Calculated properties

According to rev-vdW-DF2, cyclo[C(C(CH)(CH3))CHCHC(CH3)CHCH]* on Ru(0001) (remark: this method missed its lab check) has a formation energy (against CH4(g) and H2(g)) of 6.37 eV.